- rhombohedral HfTi4C2N3 (space group R3m), S-for-C substitution (SC) (next to 6 Ti), 1 in 8: HSE ΔE_sub 0.67 eV
- orthorhombic Ca-Ni-Al compound CaNi5Al7 (space group Imm2), neutral antisite Al on the Ni sublattice (AlNi) (next to 6 Al and 4 Ni), 26-atom cell: r²SCAN average outward relaxation of the first-neighbor shell around the defect 0.059 angstrom, displacement d_max of the most displaced host atom 0.167 angstrom
- Nb-W compound Nb4W3, slab cut parallel to the (0001) plane, about 13 Å thick ({111} on the underlying cubic axes), with Mo for the outermost W: GGA-PBEsol ⟨dNN⟩ 2.667 angstrom, geometric thickness (center to center of the outermost atoms) 11.39 angstrom, first-neighbor distance from a substitutional site to the film's host atoms 2.478 angstrom
- Au2Cu3In (space group P-62m): HSE calculated VBM–CBM gap 0.00 eV
- tetragonal V-Cu-Ga compound VCuGa2 (space group P4/mmm), neutral missing Cu atom (Va_Cu), 32-atom cell, from the pure elements: r²SCAN defect formation enthalpy ΔHf 0.81 eV
- hexagonal Ni-Cu-In compound Ni6CuIn5 (space group P-6m2), Cd-for-In substitution (CdIn) (site 2 of 4), 1 in 15: GGA-PBEsol ΔE_sub 0.43 eV
- In4NAs2Sb (space group R3m), neutral H interstitial, 32-atom cell, from the pure elements: TM (remark: doubtful: it includes the strain energy of another functional's geometry) defect formation enthalpy ΔHf -1.39 eV
- Ta2Al (space group I4/mcm), (101) surface, 13.9 Å film: HSE (remark: doubtful: it includes the strain energy of another functional's geometry) specific surface energy 2.60 J/m2
- β-GaS (space group P63/mmc), Mn substituting for Ga, 1 in 16: rVV10 ΔE_sub 1.13 eV
- BaSe2S (space group P-421m), (100) surface, 3.5 Å film: r²SCAN specific surface energy 0.48 J/m2
- orthorhombic Ti-Mo-Al compound Ti2MoAl3(100) surface (space group Cmmm), 8.1 Å film: v2-sregTM vacuum work function 4.24 eV
- triclinic Mg-In-Ga compound Mg4In5Ga (space group P-1): MS-PBEl calculated VBM–CBM gap 0.00 eV
- Sc2Sb (space group P4/nmm), (101) surface, 14.7 Å film: r²SCAN+SOC vacuum work function 2.76 eV
- ScAlO3 perovskite (space group Pnma), La-for-Sc substitution (LaSc), 1 in 8: r²SCAN unit cell dimension a 5.251 angstrom, length of lattice vector b 7.282 angstrom, cell length c 5.003 angstrom, ⟨d⟩ from the doped site to its 8 NNs 2.454 angstrom, lattice volume change on a per-atom basis 3.048 %
- ScZrRuAg (space group P4mm), (110) surface, 4.5 Å film: DFT-LDA (remark: doubtful: it includes the strain energy of another functional's geometry) specific surface energy 1.53 J/m2
- rhombohedral Co-Pt compound CoPt3(11-20) surface (space group R-3m), 13.6 Å film: GGA-PBEsol specific surface energy 2.38 J/m2
- trigonal GaSiO3(11-20) surface (space group P-31m), 7.0 Å film: TASK ionisation energy 7.62 eV
- cubic Sc-Ta-Ru-Ir compound ScTaRuIr (space group F-43m): optB88-vdW electronic density of states near the Fermi level (within about 0.4 eV) 0.852 states/eV per atom
- Sr2Pd4SnSb3 (space group P-4m2), neutral Sb vacancy (4-fold site), 30-atom cell, from the pure elements: GGA-PBEsol defect formation enthalpy ΔHf 1.89 eV
- Sr2Pt4Zn3In (space group P-4m2), Sn substituting for In, 1 in 4: PET-OMAD-S (machine-learned potential) ΔE_sub -0.20 eV
- monoclinic La6CO5 (space group C2/m): GGA-PBEsol electronic density of states near the Fermi level (within about 0.4 eV) 0.379 states/eV per atom, Voigt–Reuss–Hill shear modulus 66.21 GPa, modulus of elasticity (Hill average) 169.9 GPa, VRH Poisson's ratio 0.283, polycrystalline longitudinal elastic wave velocity vl 5.416 km s⁻¹, transverse sound velocity vt of the polycrystalline aggregate 2.978 km s⁻¹
- orthorhombic Lu2TlF7 (lutetium thallium fluoride) (space group Cmmm): HSE unit cell dimension a 6.922 angstrom, length of lattice vector b 11.28 angstrom, cell length c 4.297 angstrom, crystallographic density Dx 6.801 g cm⁻³, ⟨dNN⟩ 2.263 angstrom, min. internuclear distance 2.151 angstrom
- monoclinic InAl2As3 (indium aluminum arsenide) (space group Cc), B-for-Al substitution (BAl) (site 1 of 2), 1 in 12: DFT-LDA (remark: doubtful: it includes the strain energy of another functional's geometry) ΔE_sub 1.96 eV
- trigonal TiHf4NbC6 (titanium hafnium niobium carbide) (space group P3m1), W-for-Hf substitution (WHf) (site 1 of 4), 1 in 16: MVS electronic density of states near the Fermi level (within about 0.4 eV) 0.184 states/eV per atom